When AlN (P63mc) at a doping level of 3.0×10²¹ cm⁻³ (6.25% substitution of N by Se) (periodically doped with neutral impurities, r2SCAN cell parameters from before doping, excluding SOC) is calculated with LAK on r²SCAN geometries (remark: not checked against measurements; the structure may be peculiar to so small a cell), the computed mean energy of the majority-spin Se p level in the gap above the valence band edge is 0.05 eV, the computed lower edge of the majority-spin Se p in-gap level relative to the valence band maximum is -0.51 eV, the computed top of the spin-majority Se p states within the gap relative to the valence band maximum is 0.50 eV, the electron filling of the majority-spin selenium p level in the bandgap is 100 % and the share on Se of the majority-spin Se p level in the gap is 33 %.

We ran HSE06 hybrid DFT on the strontium-tantalum pair (Sr$_{\mathrm{Hf}}$–Ta$_{\mathrm{Hf}}$) in ordered Hf$_{0.5}$Zr$_{0.5}$O$_2$ in Pc (polar orthorhombic phase, Hf and Zr in alternate (001) planes, charge 0, spin 1/2, about C1 symmetry, nucleus: Ta with 7 O at 1.85 to 2.28 Å, part of the defect, 3.74 Å from the atom with the most spin) (remark: transition-metal guests' couplings missed their lab check; this charge is never the stable one; the PAW potential made test molecules' isotropic parts too large; the isotropic part lacks core polarization; in a test radical the isotropic part was over 25% off the all-electron value) and found that its tantalum-181 hyperfine A-tensor principal value closest to zero is -0.08 MHz, its A(¹⁸¹Ta) principal component (intermediate in magnitude) is -0.42 MHz and its tantalum-181 principal hyperfine parameter of greatest magnitude is -0.48 MHz.